DFT results

Formula; Symmetry; System; Theory; Remark; Result
triclinic TiAgF6; P-1; -; HSE06 hybrid DFT; -; minimum optical phonon frequency ω_min at the Γ point (imaginary modes negative) 53.76 cm^-1
trigonal Co2SnSi2; P-3m1; -; PET-OMAD-S (machine-learned potential); -; "c44 55.96 GPa; Poisson's ratio from the Hill-averaged bulk and shear moduli 0.348; polycrystalline longitudinal elastic wave velocity vl 5.645 km/s; transverse sound velocity vt of the polycrystalline aggregate 2.728 km/s; Debye characteristic temperature from elastic data 381.2 K"
MoSi2-type Ti2Zn; I4/mmm; -; PBEsol+DMFT; -; "largest lasting magnetic moment of any d shell in the paramagnetic regime 0.153 μ_B; maximum instantaneous local moment of a d shell 1.698 μ_B; quasi-particle mass in units of the bare band mass 1.191"
tetragonal ordered Mg0.25Cd0.5Hg0.25Te; P-42m; P = 1 GPa; HSE06 hybrid DFT; -; minimum optical phonon frequency ω_min at the Γ point (imaginary modes negative) 26.19 cm^-1
NaCl-type MgTe; -; +4.5% biaxial strain parallel to (111); DFT (PBEsol); -; "E_strain 29.72 meV atom⁻¹; average in-plane stress (σxx + σyy)/2 (tensile > 0) 3.825 GPa"
tetragonal FeCuN; P4/nmm; P = 8 GPa; r2SCAN meta-GGA; -; minimum optical phonon frequency ω_min at the Γ point (imaginary modes negative) 85.93 cm^-1
tetragonal ordered TiIn0.5Ga0.5; P4/mmm; -; PET-OMat-S (machine-learned potential); -; average volume per atom 17.5 Å3/atom
Hg3Cd5S5Se3; P3m1; -; r2SCAN meta-GGA; doubtful: the gap is so narrow that the bands may be inverted; hole eff. mass (directional harmonic avg.) 0.156 m₀
orthorhombic BaSrCdAs2; Cmc2_1; -3% biaxial strain parallel to (001); r2SCAN meta-GGA; -; "E_strain 16.04 meV atom⁻¹; average in-plane stress (σxx + σyy)/2 (tensile > 0) -2.870 GPa"
orthorhombic Zr4N3O; Cmmm; -; r2SCAN meta-GGA; -; average volume per atom 12.1 Å3/atom
hexagonal HgAlSe; P-6m2; -; r2SCAN meta-GGA; -; ΔHf -0.49 eV per atom
Mo2PtNi; Pmmm; -; MACE-MPA-0 (machine-learned potential); -; "Hill shear modulus 103.6 GPa; isotropic Young's modulus in the Voigt–Reuss–Hill (VRH) scheme 274.2 GPa; Poisson's ratio from the Hill-averaged bulk and shear moduli 0.323; polycrystalline longitudinal elastic wave velocity vl 5.555 km/s; transverse sound velocity vt of the polycrystalline aggregate 2.841 km/s; Debye characteristic temperature from elastic data 389.4 K"